[hybrid DFT (HSE06)] triclinic FeSnF4 (P-1), (101) facet, top layer SnF, then F, from the bulk band edges: electron affinity = 2.01 eV
[hybrid DFT (HSE06)] monoclinic Sr3PdIrO6 (C2/c), (111) facet, top layer Sr, then Sr and 2 O, from the bulk band edges: electron affinity = 1.54 eV
[r2SCAN+rVV10] C8H10K2N2Zn (C2/c), (010) surface, ending in 2 H over half a plane of H and 2 C, from the bulk band edges: electron affinity = 0.60 eV
[hybrid DFT (HSE06)] orthorhombic OsBr4 (Pbca), (001) facet, top layer 2 Br, then Os, from the bulk band edges: electron affinity = 5.79 eV